With HSE06, we obtain for MnMgF6 (No. 163) a theoretical lowest direct bandgap of 5.39 eV.
Calculations on Ca3Cu4Si4 (Immm) with r2SCAN yield a volume-normalised absorption cross-section of a small spherical particle in water over 400–700 nm of 15 μm²/μm³ and a volume-normalised absorption cross-section of a small spherical particle in water over 700–1350 nm of 11 μm²/μm³.
Calculations on WNaKS4 (No. 11) with r2SCAN+rVV10 shifted to the HSE06 gap yield a theoretical offset of the absorption onset above the band gap of 0.29 eV, a photon energy at which the direct absorption coefficient reaches 10 μm⁻¹ of 3.04 eV, a direct absorption coefficient at 589 nm of 0.00 per μm and a photovoltaic efficiency limit of a 0.5 μm film from direct optical transitions of 5.9 %.
With r2SCAN, we obtain for Pd5SiBi (P4/mmm) a Pd 4d orbital occupancy per atom of 9.3, an occupied Pd 4d band center relative to the Fermi level of -3.25 eV, a Si 3p orbital occupancy per atom of 2.7, an occupied Si 3p band center relative to the Fermi level of -4.43 eV, a Bi 6s orbital occupancy per atom of 1.7 and an occupied Bi 6s band center relative to the Fermi level of -11.45 eV.